DFT results

At the DFT (r2SCAN) level, InNbO4(010) surface (P2/c) (terminated by 2 O, with In beneath) shows a calculated surface gap of 3.77 eV.
According to DFT (r2SCAN), B2O3-I(01-11) surface (BO2-terminated, with O beneath, from the bulk band edges) has an ionization potential of 8.68 eV.